Computed values

With LDA, we obtain for TiReFeNi (P4mm) a formation energy of -0.08 eV/atom.